Computed values

crystal	space group	case	method	remark	ionisation potential from a semi-local functional [eV]	EA (semi-local DFT) [eV]
MoTe5O18	P21	(001) surface	r2SCAN+rVV10	-	9.68	7.58
CaMgAl4O8 (calcium magnesium aluminum oxide)	P2_1/m	(001) surface, against: GaN	DFT-r2SCAN	-	5.82	0.04
Ca3WO6 (calcium tungsten oxide)	R-3	(11-20) surface	r2SCAN+rVV10	from the mean of two faces 0.8 eV apart; about 0.6 eV less on a face of like energy	5.55	1.74
KGaTi2O6 (potassium gallium titanium oxide)	Cmcm	(010) surface	r2SCAN+rVV10	-	4.57	1.00
LiGe6BF10N6	P-3	(0001) surface	r2SCAN+rVV10	-	10.91	10.00
Ge3Se5F2	P2_1	(001) surface	r2SCAN+rVV10	-	7.70	6.09
W6CsO16F5	P1	(001) surface	r2SCAN+rVV10	-	9.35	6.27
ordered Cs0.5Na0.5Se	P6_3/mmc	(0001) surface	r2SCAN+rVV10	-	3.03	2.23
Sc2TeO6	P321	(30-32) surface	r2SCAN+rVV10	about 0.4 eV more on a face of like energy	7.57	3.84
RbLuO2 (rubidium lutetium oxide)	P6_3/mmc	(0001) surface	r2SCAN+rVV10	-	1.28	-2.72
La2Ta2O7Cl2	C2/m	(100) surface	DFT-r2SCAN	-	8.04	4.49
ZnCrO4	Cmcm	(011) surface	r2SCAN+rVV10	-	8.11	5.92
Na2Cr2O7 (sodium chromium oxide)	P-3	(0001) surface	r2SCAN+rVV10	-	8.84	7.07
Cs2AgNbS4 (cesium silver niobium sulfide)	Fddd	(001) surface, against: InP	r2SCAN+rVV10	about 0.6 eV less on a face of like energy	4.78	2.28
HgCdZnS3HCl	P2_1/m	(001) surface	r2SCAN+rVV10	-	7.14	5.37
Sr2CN2F2	P-3m1	(10-11) surface	r2SCAN+rVV10	-	5.08	1.04
AgPb3F8 (silver lead fluoride)	P4/mbm	(101) surface	r2SCAN+rVV10	edges about 0.3 eV deeper on a face of like energy	6.44	5.21
NiMoO4	Cmcm	(112) surface	r2SCAN+U+rVV10	-	8.22	4.63
Sn3GaI5Cl4	P-3	(0001) surface	DFT-r2SCAN	about 1.5 eV less on a face of like energy	7.71	5.35
GaSbO4	P2_1/c	(11-1) surface	r2SCAN+rVV10	-	8.21	6.20
TbEr3Br6 (terbium erbium bromide)	P2/m	(101) surface	r2SCAN+rVV10	4f levels left out	4.26	3.33
CuLiNaRbTe2	P-4m2	(001) surface	r2SCAN+rVV10	-	1.49	-0.07
K2MgZnAs2 (potassium magnesium zinc arsenide)	P-4m2	(100) surface	r2SCAN+rVV10	about 0.3 eV more on a face of like energy	3.12	1.98
Ni3Se4O15	Cmcm	(010) surface	r2SCAN+U+rVV10	-	9.02	6.07
InO(OH)	Pmn21	(100) surface	r2SCAN+rVV10	-	6.60	3.93
SrSeO3	P2_1/m	(001) surface	r2SCAN+rVV10	about 0.5 eV more on a face of like energy	5.83	1.66
Y2SiO5	P21/c	(100) surface	DFT-r2SCAN	about 0.6 eV more on a face of like energy	6.17	0.76
inverse perovskite Ba3SiO	-	(100) surface	r2SCAN+rVV10	-	1.78	1.36
NiSnF8 (nickel tin fluoride)	P-1	(100) surface	r2SCAN+rVV10	-	10.70	9.17
HoGeTe3	R-3	(11-20) surface, against: TiO2	r2SCAN+rVV10	4f levels left out	5.96	5.00
Bi2Ti3O9 (bismuth titanium oxide)	Ima2	(100) surface	r2SCAN+rVV10	from the mean of two faces 1.1 eV apart	5.64	2.99
Cs3KTe2O6	P-3	(01-11) surface, against: Si	r2SCAN+rVV10	about 0.6 eV more on a face of like energy	4.33	0.48